First-principles data

rev-vdW-DF2 gives the Si3H8* → SiH3SiH2SiH2* + H* step on Ni-terminated δ-Ni2Si(100), indexed with b < a < c, at an Si precoverage of 13.4 nm⁻² (in-plane cell area 1.05 nm²) (remark: the surface itself rearranges) a breaking Si-H bond distance at the TS of 1.73 Å, a magnitude of the imaginary frequency at the transition state in the rigid-slab approximation of 163 cm^-1, a transition-state net Bader charge of the adsorbate of -0.26 e and a ZPE(TS) − ZPE(reactant state) of -0.05 eV.